Task: estimate the HSE06+MBD-FI (on r2SCAN+rVV10's structures) result for 1T-PdTe2 (scheme: MBD-FI, parts: layers).
Answer: E_exf (HSE06+MBD-FI) 46.7 meV/Å^2

Q: What does HSE06+MBD-FI (on r2SCAN+rVV10's structures) give for Cs5 H4 in P-3m1 (scheme: MBD-FI, parts: layers) (remark: unreliable with an alkali metal)?
A: The E_exf (HSE06+MBD-FI) is 69.1 meV/Å^2.

Task: estimate the HSE06+MBD-FI result for Br1 Se1 Ta1 in C2/m (scheme: MBD-FI, parts: layers).
Answer: E_exf (HSE06+MBD-FI) 14.9 meV/Å^2

Task: estimate the HSE06+MBD-FI (on r2SCAN+rVV10's structures, with its gain from restacking) result for Nb5S8F2 in R3m (scheme: MBD-FI, parts: layers).
Answer: E_exf (HSE06+MBD-FI) 9.7 meV/Å^2

Task: estimate the HSE06+MBD-FI (on r2SCAN+rVV10's structures, with its gain from restacking) result for Nb4 S9 in R3m (scheme: MBD-FI, parts: layers).
Answer: E_exf (HSE06+MBD-FI) 8.8 meV/Å^2

Q: What does HSE06+MBD-FI (on r2SCAN+rVV10's structures) give for Ni1 P2 S6 Zn1 in P21 (scheme: MBD-FI, parts: layers)?
A: The E_exf (HSE06+MBD-FI) is 12.5 meV/Å^2.

Q: What does HSE06+MBD-FI (on r2SCAN+rVV10's structures) give for Ca1 H2 O2 in P-3m1 (scheme: MBD-FI, parts: layers)?
A: The E_exf (HSE06+MBD-FI) is 34.8 meV/Å^2.

Task: estimate the HSE06+MBD-FI (on r2SCAN+U+rVV10's structures) result for H4 Mn1 O6 P2 in C2/c (scheme: MBD-FI, parts: layers).
Answer: E_exf (HSE06+MBD-FI) 9.9 meV/Å^2

Task: estimate the HSE06+MBD-FI (on r2SCAN+rVV10's structures) result for Li1 S1 Sb1 Se1 in Pnma (scheme: MBD-FI, parts: layers) (remark: unreliable with an alkali metal).
Answer: E_exf (HSE06+MBD-FI) 59.2 meV/Å^2